According to DFT (r2SCAN), hexagonal V₂Ta₅Ti₂Ge₃C₆ [P6₃/mmc] (remark: the magnetic order is undecided) has a largest atomic moment of 0.39 μB, a magnetisation of 0.04 T, a size of the spin polarisation at Fermi level of 6 % and a lead of parallel spins over the best other order of 1 meV per magnetic atom.
According to DFT (r2SCAN), CsCl-type CoTi has a largest atomic moment of 1.40 μB, a magnetisation of 0.39 T, a size of the spin polarisation at Fermi level of 66 % and a lead of parallel spins over the best other order of 84 meV per magnetic atom.
At the DFT (r2SCAN) level, V2ReCo [P4/mmm] (remark: the magnetic order is undecided) shows a largest atomic moment of 1.58 μB, a magnetisation of 0.00 T, a size of the spin polarisation at Fermi level of 0.00 % and a lead of parallel spins over the best other order of -1 meV per magnetic atom.
According to DFT (r2SCAN), orthorhombic RuFeDySiC [Amm2] (remark: 4f moments left out) has a largest atomic moment of 1.97 μB, a magnetisation of 0.00 T, a size of the spin polarisation at Fermi level of 0.00 % and a lead of parallel spins over the best other order of -27 meV per magnetic atom.
At the DFT (r2SCAN) level, tetragonal Mn₂HfNa₂As₂O₂ [I4/mmm] shows a largest atomic moment of 3.89 μB, a magnetisation of 0.00 T and a lead of parallel spins over the best other order of -536.4 meV per magnetic atom.
At the DFT (r2SCAN) level, tetragonal CoFeHf₂Sb₂ [P-4m2] shows a largest atomic moment of 1.61 μB, a magnetisation of 0.00 T, a size of the spin polarisation at Fermi level of 0.00 % and a lead of parallel spins over the best other order of -15 meV per magnetic atom.
According to DFT (r2SCAN), trigonal TaHfC [P3m1] (remark: the magnetic order is undecided) has a largest atomic moment of 0.06 μB, a magnetisation of 0.09 T and a size of the spin polarisation at Fermi level of 26 %.
At the DFT (r2SCAN) level, Sc3InO [P63/mmc] shows a largest atomic moment of 0.24 μB, a magnetisation of 0.20 T, a size of the spin polarisation at Fermi level of 26 % and a lead of parallel spins over the best other order of 12 meV per magnetic atom.
At the DFT (r2SCAN) level, tetragonal Rh₂CoFe₄Mn [P4mm] shows a largest atomic moment of 3.67 μB, a magnetisation of 2.19 T, a size of the spin polarisation at Fermi level of 26 % and a lead of parallel spins over the best other order of 34 meV per magnetic atom.
At the DFT (r2SCAN) level, γ′-Co₃Ta shows a largest atomic moment of 0.84 μB, a magnetisation of 0.45 T, a size of the spin polarisation at Fermi level of 92 % and a lead of parallel spins over the best other order of 25 meV per magnetic atom.
According to DFT (r2SCAN), tetragonal ReBi₂O₆ [I4/mmm] (remark: the magnetic order is undecided) has a largest atomic moment of 0.21 μB, a magnetisation of 0.00 T, a size of the spin polarisation at Fermi level of 0.00 % and a lead of parallel spins over the best other order of -1 meV per magnetic atom.
According to DFT (r2SCAN), tetragonal InTi₃ [I4/mmm] has a largest atomic moment of 0.79 μB, a magnetisation of 0.00 T and a size of the spin polarisation at Fermi level of 0.00 %.
According to DFT (r2SCAN), tetragonal AlCo₄Fe₅ [P4/mmm] has a largest atomic moment of 3.08 μB, a magnetisation of 2.12 T, a size of the spin polarisation at Fermi level of 27 % and a lead of parallel spins over the best other order of 40 meV per magnetic atom.
According to r2SCAN+U, Zn2Cr7Se3S6 [P-31m] has a largest atomic moment of 3.64 μB, a magnetisation of 1.04 T, a size of the spin polarisation at Fermi level of 100 % and a lead of parallel spins over the best other order of 62 meV per magnetic atom.
At the DFT (r2SCAN) level, hexagonal Ti₃ZrHf₅ [P6₃/mcm] shows a largest atomic moment of 0.63 μB, a magnetisation of 0.00 T, a size of the spin polarisation at Fermi level of 0.00 % and a lead of parallel spins over the best other order of -8 meV per magnetic atom.
According to DFT (r2SCAN), trigonal Cr₇Zn₂SbSe₂S₆ [P-31m] has a largest atomic moment of 3.51 μB, a magnetisation of 1.00 T, a size of the spin polarisation at Fermi level of 100 % and a lead of parallel spins over the best other order of 54 meV per magnetic atom.
According to DFT (r2SCAN), tetragonal AlCo₅Mn₄ [P4/mmm] has a largest atomic moment of 3.11 μB, a magnetisation of 0.00 T, a size of the spin polarisation at Fermi level of 0.00 % and a lead of parallel spins over the best other order of -4 meV per magnetic atom.
At the DFT (r2SCAN) level, orthorhombic Be₅Pt₃Ti₄ [Amm2] shows a largest atomic moment of 0.53 μB, a magnetisation of 0.00 T, a size of the spin polarisation at Fermi level of 0.00 % and a lead of parallel spins over the best other order of -7 meV per magnetic atom.
According to DFT (r2SCAN), tetragonal Fe₃Mn₂Si [P4mm] (remark: the magnetic order is undecided) has a largest atomic moment of 3.33 μB, a magnetisation of 1.10 T and a size of the spin polarisation at Fermi level of 10 %.
At the DFT (r2SCAN) level, rhombohedral Ti₃MnN₄ [R-3m] shows a largest atomic moment of 3.89 μB, a magnetisation of 0.00 T, a size of the spin polarisation at Fermi level of 0.00 % and a lead of parallel spins over the best other order of -32 meV per magnetic atom.
According to DFT (r2SCAN), tetragonal MnThGeO [P4/nmm] has a largest atomic moment of 3.75 μB, a magnetisation of 0.00 T, a size of the spin polarisation at Fermi level of 0.00 % and a lead of parallel spins over the best other order of -294 meV per magnetic atom.
According to DFT (r2SCAN), hexagonal SnTi₆N₃ [P6₃/mmc] has a largest atomic moment of 0.23 μB, a magnetisation of 0.00 T, a size of the spin polarisation at Fermi level of 0.00 % and a lead of parallel spins over the best other order of -8 meV per magnetic atom.
At the DFT (r2SCAN) level, monoclinic Ti₁₅C₈ [Cm] (remark: the magnetic order is undecided) shows a largest atomic moment of 0.24 μB, a magnetisation of 0.00 T, a size of the spin polarisation at Fermi level of 0.00 % and a lead of parallel spins over the best other order of -3 meV per magnetic atom.
At the r2SCAN+rVV10 level, monoclinic Y₆C₂N [C2/m] shows a largest atomic moment of 0.04 μB, a magnetisation of 0.06 T and a size of the spin polarisation at Fermi level of 5 %.